Simulation summary

MgPtAgGa [F-43m], at 4 GPa by revPBE => density of electronic states g(E) within roughly 0.2 eV on either side of the Fermi level 0.300 states/eV per atom, Fermi velocity averaged over the Fermi surface 10.75 10⁵ m/s
SnSi3C2Ge2 [Pmm2] by DFT (PBEsol) => density of electronic states g(E) within roughly 0.2 eV on either side of the Fermi level 0.229 states/eV per atom
SiPd [I-4m2] by rSCAN => density of electronic states g(E) within roughly 0.2 eV on either side of the Fermi level 0.516 states/eV per atom
Zn5Sb [R32] by DFT (PBEsol) => density of electronic states g(E) within roughly 0.2 eV on either side of the Fermi level 0.284 states/eV per atom